DD-PBE0 on HSE06 geometries gives a complex of a N dopant on an O site and an Al dopant on a Zr site in baddeleyite (zirconium dioxide) (charge -1, spin 1/2, on the O site with 3 Zr at a mean 2.09 Å, about C1 symmetry, nucleus: Zr with 6 O at 2.04 to 2.29 Å and 1 N at 2.20 Å, 2.2 Å from the atom with the most spin) (remark: this charge is never the stable one; the isotropic part lacks core polarization) an axial hyperfine parameter b of ⁹¹Zr (defined by A∥ = a + 2b) of -1.21 MHz.